Sc3MgRh2 (space group P4/mmm) / r2SCAN / unscreened plasma energy of free electrons 4.16 eV / least unscreened plasma energy over polarisations 3.61 eV / lowest plasmon 11.31 eV / plasmonic quality −ε1/ε2 at 633 nm 0.31 / sunlight absorbed by an opaque piece 43 % / daylight through a 10 nm film 41 %
Ta4BTe8 (space group Pbam) / r2SCAN+rVV10 / elastic constant (C11) 30.5 GPa / elastic constant (C12) 14.8 GPa / elastic constant (C13) 8.7 GPa / elastic constant (C22) 78.1 GPa / elastic constant (C23) 20.6 GPa / elastic constant (C33) 106 GPa